Compound  System  Theory  Remark  Result
WO3 (amorphous)  reaction W-O + H2S → W-SH + H-O of one molecule with one W-O bond, in the activated complex for reaction at W in 4-fold O coordination, cleaving a typical 1.81 Å bond to O that links 2 W at an angle of 124°  r²SCAN+rVV10  a learned potential made the glass; its cells are open ones, with large voids; the attacked bond doesn't fully break  atoms-in-molecules (AIM) charge on the W undergoing attack 2.82 e; atoms-in-molecules (AIM) net charge of the leaving oxygen -1.17 e; QTAIM charge of the molecule's S atom -0.40 e; QTAIM charge of the transferred H atom 0.46 e
Si on Ga's site with added H near the interface of Si3N4 on the polar faces of GaN  depth 0.8 Å in the GaN, Ga-polar (0001) face against Si3N4, interface 1  HSE  one site in one model; its depth differs with its charge; not checked against measurements  Eb vs. free H atom (EF = EV of GaN, positive when bound) 4.77 eV; binding energy with respect to free atomic hydrogen for a mid-gap Fermi level in GaN (positive means favourable) 3.16 eV
TiN(111)-Ti termination, bare  etch step ClF3(g) → Cl (on 3 Ti) + 3 F (each on 3 Ti) (ClF3 breaking its Cl-F bond), 0.93 nm² surface cell  r²SCAN+rVV10  not checked against measurements; no saddle was found; r2SCAN+rVV10's magnetism here may be an artefact  ETS − EIS 0.00 eV
InP  Si incorporated on the P sublattice (Si(P)), charge 0, spin 1/2, about Cs symmetry, nucleus: In with 3 P at 2.55 to 2.59 Å and 1 Si at 2.56 Å, 2.56 Å from the atom with the most spin, mean of 2 alike  PBEsol on HSE06 geometries  sensitive to the k-mesh  spin-up minus spin-down electron count in the atom's Voronoi cell 0.011 electrons